DFT results

I3RbTi [No. 62] was studied in r2SCAN+rVV10, where its formation energy from the elements equals -1.24 eV atom⁻¹.
Li2GeF6 [P-31m] was studied in DFT (r2SCAN), where its formation energy from the elements equals -2.95 eV atom⁻¹.
Within DFT (PBE), LiYAs [P63/mmc] is found to have a formation energy from the elements of -0.99 eV atom⁻¹.
Within r2SCAN+U, AgF4MoO2 [No. 2] is found to have a formation energy from the elements of -1.95 eV atom⁻¹.
BaC2Ni [No. 123] was studied in DFT (r2SCAN), where its formation energy from the elements equals -0.12 eV atom⁻¹.
RbAl(SeO4)2 [P-3m1] was studied in DFT (r2SCAN), where its formation energy from the elements equals -1.44 eV atom⁻¹.
Bi2MgPt2 [No. 139] was studied in DFT (r2SCAN), where its formation energy from the elements equals -0.38 eV atom⁻¹.
Within DFT (r2SCAN), Li2O5V2 [No. 12] is found to have a formation energy from the elements of -2.53 eV atom⁻¹.